Formula, Symmetry, Case, Theory, Result
Si6Ge5Sn, Pm, "Al substituting for Si (site 4 of 6), 1 in 24", r2SCAN, unit-cell parameter a 6.906 Å; lattice parameter b 3.981 Å; lattice parameter c 9.778 Å; mean dopant–neighbour distance over the 4 closest atoms 2.447 Å; change in average atomic volume 0.549 %
cubic tin platinum germanide SnPtGe, No. 216, -, r2SCAN, unit-cell parameter a 6.265 Å
TlBr, P63/mmc, "Pb substituting for Tl, 1 in 18", r2SCAN, unit-cell parameter a 4.477 Å; lattice parameter c 8.408 Å; mean dopant–neighbour distance over the 6 closest atoms 3.124 Å; change in average atomic volume -1.594 %
YRh7, Fm-3m, "Ru substituting for Rh (next to 12 Rh), 1 in 28", r2SCAN, unit-cell parameter a 7.798 Å; mean dopant–neighbour distance over the 12 closest atoms 2.743 Å; change in average atomic volume -0.091 %
cubic intermetallic MgZrCu4, No. 216, -, r2SCAN, unit-cell parameter a 7.005 Å
Zr3GeO8, I-42m, "Na substituting for Zr (8-fold site), 1 in 6", r2SCAN, unit-cell parameter a 5.122 Å; lattice parameter c 10.23 Å; mean dopant–neighbour distance over the 8 closest atoms 2.374 Å; change in average atomic volume 1.628 %
tetragonal sodium thallium manganese chloride NaTl2MnCl6, No. 87, -, r2SCAN, unit-cell parameter a 6.923 Å; lattice parameter c 10.76 Å
LiBeSb, Cmc21, "Cd substituting for Li, 1 in 8", r2SCAN, unit-cell parameter a 4.214 Å; lattice parameter b 7.302 Å; lattice parameter c 6.839 Å; mean dopant–neighbour distance over the 14 closest atoms 3.084 Å; change in average atomic volume 3.614 %
hexagonal intermetallic LaYNi4Ga2, No. 187, "Cu substitutional on Ni (next to 3 Ga, 1 La, 3 Ni and 3 Y), 1 out of 16", r2SCAN, unit-cell parameter a 4.147 Å; lattice parameter c 9.307 Å; mean dopant–neighbour distance over the 10 closest atoms 2.719 Å; change in average atomic volume 0.408 %
rhombohedral Al7P4As2Sb, No. 160, -, r2SCAN, unit-cell parameter a 3.980 Å; lattice parameter c 68.44 Å
monoclinic gadolinium niobium oxide GdNbO4, No. 15, "Ru substitutional on Nb, 1 out of 4", PBEsol, unit-cell parameter a 6.988 Å; lattice parameter b 11.03 Å; lattice parameter c 5.047 Å; change in average atomic volume -0.759 %
cubic intermetallic PdAl2, No. 225, "Pb substitutional on Al, x_Pb = 3.12%", r2SCAN, unit-cell parameter a 5.929 Å; mean dopant–neighbour distance over the 4 closest atoms 2.704 Å; change in average atomic volume 1.338 %